Simulation summary

Sc,P-codoped polar orthorhombic Hf0.5Zr0.5O2 (Pca2₁) with 9.38% Sc and 9.38% P on the cation sites, stress-free, one Hf13Zr13Sc3P3O64 SQS, monodomain, 1 = long axis, 3 = polarization direction with fluorite as the nonpolar reference / GGA-PBEsol (remark: not checked against measurements) / d33 piezoelectric coefficient 2.1 pm/V / d31 piezoelectric coefficient -3.7 pm/V / d32 piezoelectric coefficient -3.5 pm/V / d15 piezoelectric coefficient -1.3 pm/V / d24 piezoelectric coefficient 11.8 pm/V / film piezoelectric modulus d33,f under substrate clamping, along c -0.50 pm/V
wurtzite GaN with Cr on 4.17% of the cation sites, stress-free, one quasi-random Ga46Cr2N48 cell, single domain / HSE (remark: the same calculation in r2SCAN+rVV10 missed its lab check; uncertain, as one strain is very soft) / d33 piezoelectric coefficient 3.0 pm/V / d31 piezoelectric coefficient -1.4 pm/V / d15 piezoelectric coefficient -2.1 pm/V
polar orthorhombic (Pca21) HfO2 with Y on 6.25% of the cation sites, Ce on 3.12% of the cation sites and compensating vacancies on 1.56% of the O sites, stress-free, one quasi-random Hf29Y2CeO63 cell, single domain, axis 1 the long one and 3 along the polarization as counted from fluorite / LDA (remark: not checked against measurements) / d33 piezoelectric coefficient -2.6 pm/V / d31 piezoelectric coefficient -0.4 pm/V / d32 piezoelectric coefficient -2.3 pm/V / d15 piezoelectric coefficient -0.7 pm/V / d24 piezoelectric coefficient 8.0 pm/V / film piezoelectric modulus d33,f under substrate clamping, along c -3.57 pm/V
polar Pca2₁ ZrO2 containing Eu on 6.25% of cation sites together with compensating O-site vacancies on 1.56% of O sites, stress-free, one Zr30Eu2O63 SQS, monodomain, 1 = long axis, 3 = polarization direction with fluorite as the nonpolar reference / HSE (remark: not checked against measurements) / d33 piezoelectric coefficient -0.7 pm/V / d31 piezoelectric coefficient -1.7 pm/V / d32 piezoelectric coefficient -3.0 pm/V / d15 piezoelectric coefficient -1.3 pm/V / d24 piezoelectric coefficient 10.2 pm/V / film piezoelectric modulus d33,f under substrate clamping, along c -2.12 pm/V
polar o-ZrO2 co-doped with cation-site Al (6.25%) and anion-site Cl (3.12%), stress-free, one Zr30Al2O62Cl2 SQS, monodomain, 1 = long axis, 3 = polarization direction with fluorite as the nonpolar reference / r2SCAN+rVV10 (remark: not checked against measurements; uncertain, as one strain is very soft) / d33 piezoelectric coefficient -2.9 pm/V / d31 piezoelectric coefficient -7.0 pm/V / d32 piezoelectric coefficient -3.5 pm/V / d15 piezoelectric coefficient -7.0 pm/V / d24 piezoelectric coefficient 6.7 pm/V
polar Pca2₁ Hf0.25Zr0.75O2 containing Gd on 6.25% of cation sites together with compensating O-site vacancies on 1.56% of O sites, stress-free, one Zr23Hf7Gd2O63 SQS, monodomain, 1 = long axis, 3 = polarization direction with fluorite as the nonpolar reference / LDA (remark: not checked against measurements) / d33 piezoelectric coefficient -3.6 pm/V / d31 piezoelectric coefficient 0.1 pm/V / d32 piezoelectric coefficient -3.1 pm/V / d15 piezoelectric coefficient -1.3 pm/V / d24 piezoelectric coefficient 8.8 pm/V / film piezoelectric modulus d33,f under substrate clamping, along c -4.61 pm/V
Ce-doped wurtzite ZnO with Ce on 4.17% of cation sites and charge-compensating vacancies on 4.17% of cation sites, no applied stress, one SQS realization with cell contents Zn44Ce2O48, uniformly poled (one domain) / HSE (remark: the same calculation in r2SCAN+rVV10 missed its lab check) / d33 piezoelectric coefficient 8.8 pm/V / d31 piezoelectric coefficient -5.0 pm/V / d15 piezoelectric coefficient -12.4 pm/V / film piezoelectric modulus d33,f under substrate clamping, along c 4.35 pm/V
polar orthorhombic (Pca21) Hf0.25Zr0.75O2 with La on 12.5% of the cation sites and compensating vacancies on 3.12% of the O sites, stress-free, one quasi-random Zr21Hf7La4O62 cell, single domain, axis 1 the long one and 3 along the polarization as counted from fluorite / GGA-PBEsol (remark: not checked against measurements; the polar phase is strongly distorted) / d33 piezoelectric coefficient -0.6 pm/V / d31 piezoelectric coefficient 0.6 pm/V / d32 piezoelectric coefficient -1.7 pm/V / d15 piezoelectric coefficient 2.7 pm/V / d24 piezoelectric coefficient 11.2 pm/V / film piezoelectric modulus d33,f under substrate clamping, along c -1.02 pm/V
Sr,Nb-codoped polar orthorhombic ZrO2 (Pca2₁) with 3.12% Sr and 6.25% Nb on the cation sites, stress-free, one Zr29Nb2SrO64 SQS, monodomain, 1 = long axis, 3 = polarization direction with fluorite as the nonpolar reference / HSE (remark: not checked against measurements) / d33 piezoelectric coefficient -1.6 pm/V / d31 piezoelectric coefficient -6.5 pm/V / d32 piezoelectric coefficient -2.6 pm/V / d15 piezoelectric coefficient -4.4 pm/V / d24 piezoelectric coefficient 8.7 pm/V / film piezoelectric modulus d33,f under substrate clamping, along c -4.01 pm/V
Zn,Mo-codoped polar orthorhombic ZrO2 (Pca2₁) with 6.25% Zn and 6.25% Mo on the cation sites, stress-free, one Zr28Zn2Mo2O64 SQS, monodomain, 1 = long axis, 3 = polarization direction with fluorite as the nonpolar reference / r²SCAN (remark: not checked against measurements) / d33 piezoelectric coefficient -4.1 pm/V / d31 piezoelectric coefficient -21.3 pm/V / d32 piezoelectric coefficient -5.3 pm/V / d15 piezoelectric coefficient -10.4 pm/V / d24 piezoelectric coefficient 8.9 pm/V / film piezoelectric modulus d33,f under substrate clamping, along c -8.01 pm/V
Y,Mo-codoped polar orthorhombic HfO2 (Pca2₁) with 12.5% Y and 6.25% Mo on the cation sites, stress-free, one Hf26Y4Mo2O64 SQS, monodomain, 1 = long axis, 3 = polarization direction with fluorite as the nonpolar reference / LDA (remark: not checked against measurements) / d33 piezoelectric coefficient -3.1 pm/V / d31 piezoelectric coefficient -2.9 pm/V / d32 piezoelectric coefficient -2.0 pm/V / d15 piezoelectric coefficient -2.6 pm/V / d24 piezoelectric coefficient 8.5 pm/V / film piezoelectric modulus d33,f under substrate clamping, along c -4.73 pm/V
La,V-codoped polar orthorhombic ZrO2 (Pca2₁) with 9.38% La and 9.38% V on the cation sites, stress-free, one Zr26La3V3O64 SQS, monodomain, 1 = long axis, 3 = polarization direction with fluorite as the nonpolar reference / r²SCAN (remark: not checked against measurements; the polar phase is strongly distorted; uncertain, as one strain is very soft) / d33 piezoelectric coefficient -6.7 pm/V / d31 piezoelectric coefficient -29.1 pm/V / d32 piezoelectric coefficient -3.8 pm/V / d15 piezoelectric coefficient -28.4 pm/V / d24 piezoelectric coefficient 21.2 pm/V
polar o-Hf0.5Zr0.5O2 co-doped with cation-site Y (12.5%) and anion-site F (6.25%), stress-free, one Hf14Zr14Y4O60F4 SQS, monodomain, 1 = long axis, 3 = polarization direction with fluorite as the nonpolar reference / r2SCAN+rVV10 (remark: not checked against measurements) / d33 piezoelectric coefficient -2.3 pm/V / d31 piezoelectric coefficient -2.2 pm/V / d32 piezoelectric coefficient -2.1 pm/V / d15 piezoelectric coefficient -2.3 pm/V / d24 piezoelectric coefficient 7.5 pm/V / film piezoelectric modulus d33,f under substrate clamping, along c -3.67 pm/V
wurtzite-structure ZnS with 25% of its cation sites occupied by Ca, no applied stress, one SQS realization with cell contents Zn36Ca12S48, uniformly poled (one domain) / GGA-PBEsol (remark: not checked against measurements; uncertain, as one strain is very soft) / d33 piezoelectric coefficient 17.1 pm/V / d31 piezoelectric coefficient -9.1 pm/V / d15 piezoelectric coefficient -12.9 pm/V
polar orthorhombic (Pca21) HfO2 with Ca on 3.12% of the cation sites, compensating vacancies on 1.56% of the O sites and uncompensated vacancies on 1.56% of the O sites, stress-free, one quasi-random Hf31CaO62 cell, single domain, axis 1 the long one and 3 along the polarization as counted from fluorite / LDA (remark: not checked against measurements) / d33 piezoelectric coefficient -2.9 pm/V / d31 piezoelectric coefficient -0.6 pm/V / d32 piezoelectric coefficient -2.0 pm/V / d15 piezoelectric coefficient -1.0 pm/V / d24 piezoelectric coefficient 8.0 pm/V / film piezoelectric modulus d33,f under substrate clamping, along c -3.82 pm/V
polar orthorhombic (Pca21) HfO2 with Sc on 6.25% of the cation sites and P on 6.25% of the cation sites, stress-free, one quasi-random Hf28Sc2P2O64 cell, single domain, axis 1 the long one and 3 along the polarization as counted from fluorite / HSE (remark: not checked against measurements; uncertain, as one strain is very soft) / d33 piezoelectric coefficient -2.5 pm/V / d31 piezoelectric coefficient -8.8 pm/V / d32 piezoelectric coefficient -2.1 pm/V / d15 piezoelectric coefficient -29.0 pm/V / d24 piezoelectric coefficient 5.8 pm/V
Sr,Ta-codoped polar orthorhombic HfO2 (Pca2₁) with 6.25% Sr and 12.5% Ta on the cation sites, stress-free, one Hf26Ta4Sr2O64 SQS, monodomain, 1 = long axis, 3 = polarization direction with fluorite as the nonpolar reference / r²SCAN (remark: not checked against measurements) / d33 piezoelectric coefficient -0.6 pm/V / d31 piezoelectric coefficient -7.5 pm/V / d32 piezoelectric coefficient -2.0 pm/V / d15 piezoelectric coefficient -4.1 pm/V / d24 piezoelectric coefficient 9.1 pm/V / film piezoelectric modulus d33,f under substrate clamping, along c -3.08 pm/V
Sc,W-codoped polar orthorhombic ZrO2 (Pca2₁) with 12.5% Sc and 6.25% W on the cation sites, stress-free, one Zr26Sc4W2O64 SQS, monodomain, 1 = long axis, 3 = polarization direction with fluorite as the nonpolar reference / r²SCAN (remark: not checked against measurements) / d33 piezoelectric coefficient -2.6 pm/V / d31 piezoelectric coefficient -8.1 pm/V / d32 piezoelectric coefficient -3.1 pm/V / d15 piezoelectric coefficient -7.5 pm/V / d24 piezoelectric coefficient 7.1 pm/V / film piezoelectric modulus d33,f under substrate clamping, along c -5.18 pm/V
wurtzite GaN with Be on 16.7% of the cation sites and Ge on 16.7% of the cation sites, stress-free, one quasi-random Ga32Be8Ge8N48 cell, single domain / LDA (remark: the same calculation in r2SCAN+rVV10 missed its lab check) / d33 piezoelectric coefficient 2.2 pm/V / d31 piezoelectric coefficient -1.2 pm/V / d15 piezoelectric coefficient -2.5 pm/V / film piezoelectric modulus d33,f under substrate clamping, along c 1.67 pm/V
La,P-codoped polar orthorhombic HfO2 (Pca2₁) with 3.12% La and 3.12% P on the cation sites, stress-free, one Hf30LaPO64 SQS, monodomain, 1 = long axis, 3 = polarization direction with fluorite as the nonpolar reference / r2SCAN+rVV10 (remark: not checked against measurements) / d33 piezoelectric coefficient -1.6 pm/V / d31 piezoelectric coefficient -3.6 pm/V / d32 piezoelectric coefficient -1.7 pm/V / d15 piezoelectric coefficient -2.0 pm/V / d24 piezoelectric coefficient 7.4 pm/V / film piezoelectric modulus d33,f under substrate clamping, along c -3.36 pm/V